compound; space group; system; method; remark; result
Ba2NbRuO6; Fm-3m; -; PW91; -; E_form -2.54 eV/atom
Cd2SSe (110); P4/mmm, tetragonal; thickness t = 11.0 Å; PBE+D3; doubtful: it includes the strain energy of another functional's geometry; E_surf 0.57 J/m²
intermetallic ScPtBi; F-43m, cubic; -; PW91; -; max. Γ phonon freq. (computed cell) 219.4 cm⁻¹
calcium lead fluoride (Ca3PbF8); Pm-3m, cubic; neutral O at an interstitial site, 24-atom supercell, referenced to the pure elements; DFT (PBE); doubtful: a label or description may not fit the structure that was computed; formation energy E_f 3.39 eV
GeMg2O4Zn; P2/m, monoclinic; -; DFT (PBE); -; E_form -1.75 eV/atom
intermetallic NbW2; I4/mmm, tetragonal; -; DFT (PBE); -; "near-Fermi-level density of states (DOS, window half-width ≈ 0.2 eV) 0.395 states/eV per atom; mean carrier speed at the Fermi energy 7.984 10⁵ m/s"
ScGaN2; P3m1; (11-20) surface, 8.4 Å film; DFT (PBE); -; IP 4.07 eV
lead tin selenide (Pb4SnSe5); I4/mmm, tetragonal; -; DFT (PBEsol); -; E_form -0.52 eV/atom